Relaxed structures from a DFT study of Ga on Si's site at the Si core of the Frank partial of vacancy type in SiC (P63mc)

They can include metastable forms and reference structures, such as a clean host or a free molecule. Learned potentials proposed many of the starting structures, and made any amorphous part.

The defect in the perfect supercell (C384GaSi383, charge -1), relaxed in r2SCAN:
768
Lattice="15.992 -20.1532 0 15.992 20.1532 0 0 0 12.3107" pbc="T T T"
Ga 15.992 -20.146 0
C 15.991 -18.148 0
Si 17.759 -17.622 0
C 17.781 -15.721 0
Si 15.992 -15.12 0
C 10.66 -13.226 0
C 15.992 -13.224 0
C 21.323 -13.227 0
Si 14.216 -12.596 0
Si 19.545 -12.596 0
C 8.884 -10.702 0
C 14.215 -10.699 0
C 19.546 -10.7 0
Si 10.661 -10.077 0
Si 15.992 -10.078 0
Si 21.323 -10.078 0
C 10.661 -8.188 0
C 15.992 -8.188 0
C 21.323 -8.189 0
Si 7.107 -7.558 0
Si 12.438 -7.558 0
Si 17.769 -7.558 0
Si 23.1 -7.558 0
C 7.109 -5.665 0
C 12.439 -5.663 0
C 17.769 -5.663 0
C 23.099 -5.664 0
Si 5.33 -5.04 0
Si 10.661 -5.04 0
Si 15.992 -5.04 0
Si 21.323 -5.039 0
Si 26.655 -5.038 0
C 5.333 -3.153 0
C 10.663 -3.151 0
C 15.992 -3.151 0
C 21.322 -3.151 0
C 26.652 -3.151 0
Si 3.55 -2.521 0
Si 8.884 -2.52 0
Si 14.215 -2.52 0
Si 19.546 -2.52 0
Si 24.878 -2.519 0
C 30.1 -0.663 0
C 3.554 -0.628 0
C 8.887 -0.626 0
C 14.216 -0.625 0
C 19.545 -0.625 0
C 24.871 -0.625 0
Si 5.324 -0.004 0
Si 10.661 -0.002 0
Si 15.992 -0.001 0
Si 21.323 -0.002 0
Si 26.653 -0.005 0
C 5.331 1.887 0
C 10.662 1.887 0
C 15.992 1.887 0
C 21.322 1.887 0
C 26.652 1.887 0
Si 7.104 2.517 0
Si 12.438 2.518 0
Si 17.769 2.518 0
Si 23.101 2.517 0
Si 28.436 2.516 0
C 7.108 4.413 0
C 12.439 4.413 0
C 17.769 4.412 0
C 23.099 4.413 0
C 28.431 4.416 0
Si 5.329 5.035 0
Si 10.661 5.036 0
Si 15.992 5.037 0
Si 21.324 5.036 0
Si 26.656 5.035 0
C 10.661 6.925 0
C 15.992 6.924 0
C 21.323 6.925 0
Si 8.884 7.556 0
Si 14.215 7.556 0
Si 19.546 7.556 0
Si 24.877 7.556 0
C 14.215 9.45 0
C 19.546 9.45 0
C 8.884 9.45 0
Si 10.661 10.075 0
Si 15.992 10.076 0
Si 21.323 10.075 0
C 10.661 11.962 0
C 15.992 11.961 0
C 21.324 11.961 0
Si 12.438 12.595 0
Si 17.768 12.597 0
C 12.437 14.486 0
C 17.769 14.488 0
Si 15.992 15.127 0
C 15.992 17.01 0
Si 14.202 17.64 0
Si 15.108 -17.621 1.531
C 15.097 -15.72 1.549
Si 13.327 -15.112 1.541
Si 18.658 -15.112 1.538
C 13.324 -13.221 1.539
C 18.659 -13.221 1.541
Si 11.55 -12.595 1.539
Si 16.88 -12.596 1.539
C 11.549 -10.699 1.539
C 16.881 -10.699 1.539
C 22.211 -10.702 1.539
Si 7.996 -10.078 1.539
Si 13.326 -10.078 1.539
Si 18.657 -10.078 1.539
C 7.996 -8.19 1.539
C 13.327 -8.188 1.539
C 18.658 -8.188 1.539
C 23.988 -8.19 1.539
Si 9.773 -7.558 1.539
Si 15.104 -7.558 1.539
Si 20.435 -7.558 1.539
Si 25.766 -7.558 1.539
C 9.774 -5.664 1.539
C 15.104 -5.663 1.539
C 20.434 -5.663 1.539
C 25.764 -5.665 1.539
Si 7.996 -5.04 1.539
Si 13.327 -5.04 1.539
Si 18.658 -5.04 1.539
Si 23.989 -5.039 1.539
C 2.672 -3.163 1.54
C 7.998 -3.152 1.539
C 13.327 -3.151 1.539
C 18.657 -3.151 1.539
C 23.987 -3.151 1.539
C 29.314 -3.163 1.544
Si 6.218 -2.52 1.539
Si 11.55 -2.52 1.539
Si 16.881 -2.52 1.539
Si 22.212 -2.52 1.539
Si 27.543 -2.518 1.541
C 6.223 -0.626 1.539
C 11.551 -0.625 1.539
C 16.88 -0.625 1.539
C 22.208 -0.625 1.539
Si 7.995 -0.002 1.538
Si 13.327 -0.002 1.539
Si 18.657 -0.002 1.539
Si 23.987 -0.002 1.539
Si 29.31 -0.011 1.53
C 2.665 1.887 1.538
C 7.997 1.887 1.539
C 13.327 1.887 1.539
C 18.657 1.887 1.539
C 23.987 1.887 1.539
C 29.319 1.888 1.539
Si 4.436 2.515 1.539
Si 9.772 2.518 1.539
Si 15.104 2.518 1.539
Si 20.435 2.518 1.539
Si 25.767 2.516 1.538
C 4.444 4.414 1.54
C 9.774 4.413 1.539
C 15.104 4.412 1.539
C 20.434 4.413 1.539
C 25.764 4.413 1.539
Si 7.995 5.036 1.539
Si 13.327 5.037 1.539
Si 18.658 5.037 1.539
Si 23.99 5.036 1.539
C 7.996 6.925 1.539
C 13.327 6.924 1.539
C 18.657 6.925 1.539
C 23.988 6.925 1.539
Si 6.218 7.556 1.539
Si 11.55 7.556 1.539
Si 16.881 7.557 1.539
Si 22.212 7.556 1.539
C 11.55 9.45 1.539
C 16.881 9.45 1.539
C 22.211 9.45 1.539
Si 7.996 10.075 1.539
Si 13.327 10.075 1.539
Si 18.657 10.076 1.539
C 13.326 11.962 1.539
C 18.658 11.962 1.539
Si 15.104 12.597 1.538
Si 20.435 12.594 1.539
C 15.103 14.487 1.538
C 20.437 14.485 1.539
Si 13.326 15.113 1.541
Si 18.659 15.113 1.538
Si 16.887 17.64 1.55
C 0.942 -0.663 1.628
C 27.522 -0.625 1.55
Si 2.662 -0.011 1.551
C 15.991 -18.265 3.076
Si 17.766 -17.638 3.073
C 17.768 -15.737 3.077
Si 15.99 -15.112 3.079
C 10.661 -13.227 3.078
C 15.993 -13.221 3.08
C 21.323 -13.227 3.078
Si 14.216 -12.596 3.078
Si 19.546 -12.595 3.079
C 8.884 -10.702 3.078
C 14.215 -10.699 3.078
C 19.547 -10.699 3.079
Si 10.661 -10.078 3.078
Si 15.992 -10.078 3.078
Si 21.323 -10.078 3.078
C 10.661 -8.189 3.078
C 15.992 -8.188 3.078
C 21.323 -8.189 3.078
Si 7.107 -7.558 3.078
Si 12.438 -7.558 3.078
Si 17.769 -7.558 3.078
Si 23.1 -7.558 3.078
C 7.109 -5.665 3.078
C 12.439 -5.663 3.078
C 17.769 -5.663 3.078
C 23.099 -5.664 3.078
Si 5.33 -5.039 3.077
Si 10.661 -5.04 3.078
Si 15.992 -5.04 3.078
Si 21.323 -5.04 3.078
Si 26.654 -5.04 3.078
C 5.334 -3.153 3.079
C 10.663 -3.151 3.078
C 15.992 -3.151 3.078
C 21.322 -3.151 3.078
C 26.65 -3.153 3.079
Si 3.555 -2.518 3.076
Si 8.885 -2.52 3.078
Si 14.215 -2.52 3.078
Si 19.546 -2.52 3.078
Si 24.876 -2.52 3.079
C 3.575 -0.625 3.087
C 8.887 -0.625 3.078
C 14.216 -0.625 3.078
C 19.544 -0.625 3.078
C 24.868 -0.626 3.082
C 30.207 -0.628 3.076
Si 0.012 -0.011 3.078
Si 5.337 -0.003 3.082
Si 10.662 -0.002 3.078
Si 15.992 -0.001 3.078
Si 21.322 -0.002 3.078
Si 26.647 -0.003 3.081
C 5.333 1.888 3.078
C 10.663 1.887 3.078
C 15.992 1.887 3.078
C 21.322 1.887 3.078
C 26.651 1.888 3.079
Si 7.106 2.518 3.078
Si 12.438 2.518 3.078
Si 17.769 2.518 3.078
Si 23.101 2.518 3.078
Si 28.434 2.515 3.074
C 7.109 4.413 3.078
C 12.439 4.413 3.078
C 17.769 4.412 3.078
C 23.099 4.413 3.078
C 28.428 4.414 3.078
Si 5.33 5.035 3.078
Si 10.661 5.036 3.078
Si 15.992 5.037 3.078
Si 21.323 5.036 3.078
Si 26.654 5.035 3.078
C 10.662 6.925 3.078
C 15.992 6.924 3.078
C 21.323 6.925 3.078
Si 8.884 7.556 3.078
Si 14.215 7.556 3.078
Si 19.546 7.556 3.078
Si 24.877 7.556 3.078
C 14.215 9.45 3.078
C 8.884 9.45 3.078
C 19.546 9.45 3.078
Si 10.661 10.075 3.078
Si 15.992 10.075 3.078
Si 21.323 10.075 3.078
C 10.661 11.962 3.078
C 15.992 11.961 3.078
C 21.323 11.962 3.078
Si 12.438 12.594 3.078
Si 17.769 12.595 3.078
C 12.436 14.484 3.079
C 17.769 14.486 3.078
Si 15.99 15.113 3.079
C 15.989 16.99 3.083
Si 14.216 17.632 3.075
Si 15.106 -17.638 4.612
C 15.103 -15.739 4.617
Si 13.327 -15.119 4.616
Si 18.655 -15.118 4.615
C 13.327 -13.227 4.617
C 18.658 -13.226 4.617
Si 11.551 -12.597 4.616
Si 16.881 -12.595 4.617
C 11.55 -10.701 4.617
C 16.881 -10.699 4.617
C 22.211 -10.702 4.617
Si 7.996 -10.078 4.617
Si 13.327 -10.078 4.617
Si 18.658 -10.077 4.617
C 7.996 -8.19 4.617
C 13.327 -8.188 4.617
C 18.657 -8.188 4.617
C 23.988 -8.19 4.617
Si 9.773 -7.558 4.617
Si 15.104 -7.558 4.617
Si 20.434 -7.558 4.617
Si 25.765 -7.559 4.617
C 9.774 -5.664 4.617
C 15.104 -5.663 4.617
C 20.434 -5.663 4.617
C 25.763 -5.665 4.617
Si 7.996 -5.04 4.617
Si 13.327 -5.04 4.617
Si 18.658 -5.04 4.617
Si 23.988 -5.04 4.617
C 2.666 -3.151 4.616
C 7.999 -3.152 4.617
C 13.328 -3.151 4.617
C 18.657 -3.151 4.616
C 23.986 -3.152 4.617
C 29.317 -3.153 4.617
Si 6.22 -2.52 4.617
Si 11.55 -2.52 4.616
Si 16.881 -2.52 4.617
Si 22.211 -2.52 4.617
Si 27.542 -2.52 4.616
C 0.887 -0.625 4.63
C 6.229 -0.626 4.619
C 11.552 -0.625 4.616
C 16.88 -0.625 4.616
C 22.207 -0.625 4.618
C 27.539 -0.626 4.617
Si 2.665 -0.005 4.616
Si 7.999 -0.002 4.618
Si 13.327 -0.002 4.616
Si 18.657 -0.002 4.616
Si 23.985 -0.002 4.618
Si 29.322 -0.005 4.612
C 2.666 1.887 4.616
C 7.998 1.887 4.617
C 13.328 1.887 4.616
C 18.657 1.887 4.617
C 23.986 1.888 4.617
C 29.318 1.887 4.616
Si 4.44 2.516 4.616
Si 9.773 2.518 4.617
Si 15.104 2.518 4.617
Si 20.434 2.518 4.616
Si 25.766 2.518 4.617
C 4.442 4.413 4.617
C 9.774 4.413 4.617
C 15.104 4.412 4.617
C 20.434 4.413 4.616
C 25.763 4.414 4.617
Si 7.995 5.036 4.617
Si 13.327 5.036 4.617
Si 18.658 5.037 4.617
Si 23.989 5.036 4.617
C 7.997 6.925 4.617
C 13.327 6.924 4.617
C 18.657 6.925 4.617
C 23.988 6.925 4.617
Si 6.219 7.556 4.617
Si 11.55 7.556 4.617
Si 16.881 7.556 4.616
Si 22.212 7.556 4.617
C 11.55 9.45 4.617
C 16.881 9.45 4.616
C 22.211 9.45 4.617
Si 7.996 10.075 4.617
Si 13.327 10.074 4.617
Si 18.657 10.075 4.617
C 13.326 11.96 4.617
C 18.658 11.962 4.617
Si 15.103 12.594 4.617
Si 20.434 12.596 4.617
C 15.102 14.484 4.618
C 20.434 14.489 4.617
Si 13.326 15.113 4.617
Si 18.656 15.116 4.616
Si 16.877 17.636 4.616
C 15.99 -18.265 6.155
Si 17.767 -17.638 6.155
C 17.769 -15.74 6.155
Si 15.991 -15.119 6.155
C 10.661 -13.227 6.155
C 15.993 -13.226 6.155
C 21.323 -13.228 6.155
Si 14.216 -12.598 6.155
Si 19.545 -12.597 6.155
C 8.884 -10.702 6.155
C 14.215 -10.701 6.155
C 19.546 -10.701 6.155
Si 10.662 -10.079 6.155
Si 15.992 -10.077 6.155
Si 21.323 -10.079 6.155
C 10.662 -8.189 6.155
C 15.992 -8.188 6.155
C 21.323 -8.189 6.155
Si 7.107 -7.558 6.155
Si 12.438 -7.558 6.155
Si 17.769 -7.558 6.155
Si 23.1 -7.559 6.155
C 7.108 -5.664 6.155
C 12.439 -5.663 6.155
C 17.769 -5.663 6.155
C 23.099 -5.664 6.155
Si 5.33 -5.038 6.155
Si 10.662 -5.04 6.155
Si 15.992 -5.04 6.155
Si 21.323 -5.04 6.155
Si 26.654 -5.04 6.155
C 5.332 -3.151 6.155
C 10.664 -3.151 6.155
C 15.992 -3.151 6.155
C 21.321 -3.151 6.155
C 26.651 -3.152 6.155
Si 3.552 -2.518 6.155
Si 8.886 -2.52 6.155
Si 14.215 -2.52 6.155
Si 19.546 -2.52 6.155
Si 24.877 -2.52 6.155
C 3.559 -0.625 6.155
C 8.891 -0.625 6.155
C 14.216 -0.625 6.155
C 19.543 -0.625 6.155
C 24.874 -0.625 6.155
C 30.205 -0.626 6.155
Si 0.002 -0.003 6.155
Si 5.333 -0.003 6.155
Si 10.664 -0.002 6.155
Si 15.992 -0.001 6.155
Si 21.321 -0.002 6.155
Si 26.655 -0.003 6.155
C 5.332 1.887 6.155
C 10.663 1.887 6.155
C 15.992 1.887 6.155
C 21.321 1.887 6.155
C 26.652 1.887 6.155
Si 7.106 2.517 6.155
Si 12.438 2.518 6.155
Si 17.769 2.518 6.155
Si 23.1 2.518 6.155
Si 28.433 2.515 6.155
C 7.108 4.413 6.155
C 12.439 4.413 6.155
C 17.769 4.412 6.155
C 23.098 4.413 6.155
C 28.429 4.413 6.155
Si 5.329 5.035 6.155
Si 10.661 5.036 6.155
Si 15.992 5.037 6.155
Si 21.323 5.037 6.155
Si 26.654 5.035 6.155
C 10.662 6.925 6.155
C 15.992 6.924 6.155
C 21.322 6.925 6.155
Si 8.884 7.556 6.155
Si 14.215 7.556 6.155
Si 19.546 7.556 6.155
Si 24.877 7.556 6.155
C 14.215 9.449 6.155
C 8.885 9.45 6.155
C 19.546 9.45 6.155
Si 10.661 10.075 6.155
Si 15.992 10.075 6.155
Si 21.323 10.075 6.155
C 10.661 11.962 6.155
C 15.992 11.96 6.155
C 21.323 11.963 6.155
Si 12.438 12.594 6.155
Si 17.768 12.596 6.155
C 12.437 14.487 6.155
C 17.769 14.488 6.155
Si 15.99 15.114 6.155
C 15.991 16.998 6.155
Si 14.215 17.633 6.155
Si 15.106 -17.638 7.698
C 15.103 -15.739 7.693
Si 13.327 -15.119 7.695
Si 18.655 -15.118 7.695
C 13.327 -13.227 7.694
C 18.658 -13.226 7.694
Si 11.551 -12.597 7.694
Si 16.881 -12.595 7.694
C 11.55 -10.701 7.694
C 16.881 -10.699 7.693
C 22.211 -10.702 7.694
Si 7.996 -10.078 7.694
Si 13.327 -10.078 7.694
Si 18.658 -10.077 7.694
C 7.996 -8.19 7.694
C 13.327 -8.188 7.694
C 18.657 -8.188 7.694
C 23.988 -8.19 7.694
Si 9.773 -7.558 7.694
Si 15.104 -7.558 7.694
Si 20.434 -7.558 7.694
Si 25.765 -7.559 7.694
C 9.774 -5.664 7.694
C 15.104 -5.663 7.694
C 20.434 -5.663 7.694
C 25.763 -5.665 7.694
Si 7.996 -5.04 7.694
Si 13.327 -5.04 7.694
Si 18.658 -5.04 7.694
Si 23.988 -5.04 7.694
C 2.666 -3.151 7.695
C 7.999 -3.152 7.694
C 13.328 -3.151 7.694
C 18.657 -3.151 7.694
C 23.986 -3.152 7.693
C 29.317 -3.153 7.693
Si 6.22 -2.52 7.694
Si 11.55 -2.52 7.694
Si 16.881 -2.52 7.694
Si 22.211 -2.52 7.694
Si 27.542 -2.52 7.694
C 0.887 -0.625 7.68
C 6.229 -0.626 7.691
C 11.552 -0.625 7.695
C 16.88 -0.625 7.694
C 22.207 -0.625 7.693
C 27.539 -0.626 7.693
Si 2.665 -0.005 7.695
Si 7.999 -0.002 7.693
Si 13.327 -0.002 7.694
Si 18.657 -0.001 7.694
Si 23.985 -0.002 7.693
Si 29.322 -0.004 7.699
C 2.665 1.887 7.695
C 7.998 1.887 7.694
C 13.328 1.887 7.694
C 18.657 1.887 7.694
C 23.986 1.888 7.693
C 29.318 1.887 7.695
Si 4.44 2.516 7.695
Si 9.773 2.518 7.694
Si 15.104 2.518 7.694
Si 20.434 2.518 7.694
Si 25.766 2.518 7.694
C 4.442 4.413 7.694
C 9.774 4.413 7.694
C 15.104 4.412 7.694
C 20.434 4.413 7.694
C 25.763 4.414 7.694
Si 7.995 5.036 7.694
Si 13.327 5.037 7.694
Si 18.658 5.037 7.694
Si 23.989 5.036 7.694
C 7.997 6.925 7.694
C 13.327 6.924 7.694
C 18.657 6.925 7.694
C 23.988 6.925 7.694
Si 6.219 7.556 7.694
Si 11.55 7.556 7.694
Si 16.881 7.556 7.694
Si 22.212 7.556 7.694
C 11.55 9.45 7.694
C 16.881 9.45 7.694
C 22.211 9.45 7.694
Si 7.996 10.075 7.694
Si 13.327 10.074 7.694
Si 18.657 10.075 7.694
C 13.326 11.96 7.694
C 18.657 11.962 7.694
Si 15.103 12.594 7.694
Si 20.434 12.596 7.694
C 15.102 14.484 7.693
C 20.434 14.489 7.694
Si 13.326 15.113 7.694
Si 18.655 15.116 7.695
Si 16.877 17.636 7.695
C 15.991 -18.265 9.235
Si 17.765 -17.638 9.237
C 17.768 -15.737 9.234
Si 15.99 -15.112 9.232
C 10.661 -13.227 9.233
C 15.993 -13.221 9.231
C 21.323 -13.227 9.233
Si 14.216 -12.596 9.233
Si 19.546 -12.595 9.232
C 8.884 -10.702 9.233
C 14.215 -10.699 9.233
C 19.547 -10.699 9.232
Si 10.661 -10.078 9.233
Si 15.992 -10.078 9.233
Si 21.323 -10.078 9.233
C 10.661 -8.189 9.233
C 15.992 -8.188 9.233
C 21.323 -8.189 9.233
Si 7.107 -7.558 9.233
Si 12.438 -7.558 9.233
Si 17.769 -7.558 9.233
Si 23.1 -7.558 9.233
C 7.109 -5.665 9.233
C 12.439 -5.663 9.233
C 17.769 -5.663 9.233
C 23.099 -5.664 9.233
Si 5.33 -5.039 9.233
Si 10.661 -5.04 9.233
Si 15.992 -5.04 9.233
Si 21.323 -5.04 9.233
Si 26.654 -5.04 9.232
C 5.334 -3.153 9.232
C 10.663 -3.151 9.233
C 15.992 -3.151 9.233
C 21.322 -3.151 9.233
C 26.65 -3.153 9.231
Si 3.555 -2.518 9.235
Si 8.885 -2.52 9.233
Si 14.215 -2.52 9.233
Si 19.546 -2.52 9.233
Si 24.876 -2.52 9.232
C 3.575 -0.625 9.224
C 8.887 -0.625 9.233
C 14.216 -0.625 9.233
C 19.544 -0.625 9.233
C 24.868 -0.626 9.229
C 30.207 -0.628 9.235
Si 0.012 -0.011 9.232
Si 5.337 -0.003 9.229
Si 10.662 -0.002 9.233
Si 15.992 -0.001 9.233
Si 21.322 -0.002 9.233
Si 26.647 -0.003 9.23
C 5.333 1.888 9.233
C 10.663 1.887 9.233
C 15.992 1.887 9.233
C 21.322 1.887 9.233
C 26.651 1.888 9.231
Si 7.106 2.518 9.233
Si 12.438 2.518 9.233
Si 17.769 2.518 9.233
Si 23.101 2.518 9.233
Si 28.433 2.515 9.237
C 7.109 4.413 9.233
C 12.439 4.413 9.233
C 17.769 4.412 9.233
C 23.099 4.413 9.233
C 28.428 4.414 9.232
Si 5.33 5.035 9.233
Si 10.661 5.036 9.233
Si 15.992 5.037 9.233
Si 21.323 5.036 9.233
Si 26.654 5.035 9.233
C 10.662 6.925 9.233
C 15.992 6.924 9.233
C 21.323 6.925 9.233
Si 8.884 7.556 9.233
Si 14.215 7.556 9.233
Si 19.546 7.556 9.233
Si 24.877 7.556 9.233
C 14.215 9.45 9.233
C 8.884 9.45 9.233
C 19.546 9.45 9.233
Si 10.661 10.075 9.233
Si 15.992 10.075 9.233
Si 21.323 10.075 9.233
C 10.661 11.962 9.233
C 15.992 11.961 9.233
C 21.323 11.962 9.232
Si 12.438 12.594 9.232
Si 17.769 12.595 9.233
C 12.436 14.484 9.231
C 17.769 14.486 9.233
Si 15.99 15.113 9.232
C 15.989 16.99 9.228
Si 14.216 17.632 9.236
C 0.941 -0.663 10.683
Si 15.108 -17.621 10.779
C 15.097 -15.72 10.761
Si 13.327 -15.112 10.77
Si 18.658 -15.112 10.772
C 13.324 -13.221 10.771
C 18.659 -13.222 10.77
Si 11.549 -12.595 10.772
Si 16.88 -12.596 10.772
C 11.549 -10.699 10.772
C 16.881 -10.699 10.772
C 22.211 -10.702 10.772
Si 7.996 -10.078 10.772
Si 13.327 -10.078 10.772
Si 18.657 -10.078 10.772
C 7.996 -8.19 10.772
C 13.327 -8.188 10.772
C 18.658 -8.188 10.772
C 23.988 -8.19 10.772
Si 9.773 -7.558 10.772
Si 15.104 -7.558 10.772
Si 20.435 -7.558 10.772
Si 25.766 -7.558 10.772
C 9.774 -5.664 10.772
C 15.104 -5.663 10.772
C 20.434 -5.663 10.772
C 25.764 -5.664 10.772
Si 7.996 -5.04 10.772
Si 13.327 -5.04 10.772
Si 18.658 -5.04 10.772
Si 23.989 -5.039 10.772
C 2.672 -3.162 10.771
C 7.998 -3.152 10.772
C 13.327 -3.151 10.772
C 18.657 -3.151 10.772
C 23.987 -3.151 10.772
C 29.314 -3.163 10.767
Si 6.218 -2.52 10.772
Si 11.55 -2.52 10.772
Si 16.881 -2.52 10.772
Si 22.212 -2.52 10.772
Si 27.543 -2.518 10.77
C 6.223 -0.626 10.772
C 11.551 -0.625 10.772
C 16.88 -0.625 10.772
C 22.208 -0.625 10.772
C 27.522 -0.625 10.76
Si 2.662 -0.011 10.76
Si 7.995 -0.002 10.772
Si 13.327 -0.002 10.772
Si 18.657 -0.002 10.772
Si 23.987 -0.002 10.771
Si 29.309 -0.011 10.781
C 2.665 1.887 10.773
C 7.997 1.887 10.772
C 13.327 1.887 10.772
C 18.657 1.887 10.772
C 23.987 1.887 10.771
C 29.319 1.888 10.772
Si 4.436 2.515 10.772
Si 9.772 2.518 10.772
Si 15.104 2.518 10.772
Si 20.435 2.518 10.772
Si 25.767 2.516 10.772
C 4.444 4.414 10.771
C 9.774 4.413 10.772
C 15.104 4.412 10.772
C 20.434 4.413 10.772
C 25.764 4.413 10.772
Si 7.995 5.036 10.772
Si 13.327 5.037 10.772
Si 18.658 5.037 10.772
Si 23.99 5.036 10.772
C 7.996 6.925 10.772
C 13.327 6.924 10.772
C 18.657 6.925 10.772
C 23.988 6.925 10.772
Si 6.218 7.556 10.772
Si 11.55 7.556 10.772
Si 16.881 7.557 10.772
Si 22.212 7.556 10.772
C 11.55 9.45 10.772
C 16.881 9.45 10.772
C 22.211 9.45 10.772
Si 7.996 10.075 10.772
Si 13.327 10.075 10.772
Si 18.657 10.076 10.772
C 13.326 11.962 10.772
C 18.658 11.962 10.772
Si 15.104 12.597 10.773
Si 20.435 12.594 10.772
C 15.103 14.487 10.772
C 20.437 14.485 10.772
Si 13.326 15.113 10.77
Si 18.659 15.113 10.772
Si 16.887 17.64 10.761
